First-principles data

* orthorhombic Li3PSe4 (No. 31), -2.4% equibiaxial strain in (010), other strain components zero: HISS calculated minimum direct band gap 3.354 eV